a mean-field microkinetic model on r2SCAN+rVV10//rev-vdW-DF2 (worse than guessing on published processes) gives two-step (AB) thermal ALD of Ir on single-crystal Ir(111), A = Ir(CH2CHCH2)3, B = (CH3)2NNH2 (doses: 10 Pa for 2 s then 100 Pa for 10 s, with 5 s purges) (remark: this model missed its lab check; the precursor already loosens a ligand as it lands; the model has no sink for the precursor's carbon, so any that stays limits growth; self-limited growth, with solid C favoured) a net number of Ir atoms deposited per unit area per cycle at 300 °C of 2.2 atoms/nm².